First-principles data

formula; space group; case; theory; DOS within ~0.2 eV of E_F [states/eV per atom]
SrPtIn; P2_13; (001) surface plane, 7.0 Å film; DFT-LDA; 0.434